Compound, System, Functional, Remark, A_iso(⁵¹V) [MHz], Vanadium-51 axial hyperfine parameter b (with A∥ = a + 2b) [MHz]
4H-SiC, "complex formed by a substitutional vanadium impurity at the Si site and a substitutional F impurity at the C site, 4H polytype, charge +1, spin 3/2, on the hexagonal site of C and the quasi-cubic site of Si, about C1 symmetry, nucleus: V with 3 C at 2.00 to 2.04 Å and 1 F at 2.05 Å, part of the defect and with the most spin", HSE06, "transition-metal guests' couplings missed their lab check; this charge is never the stable one; a state with opposed spins is lower; the ground state is unsure; the orbital term is left out, and may be large", -41.1, 14.1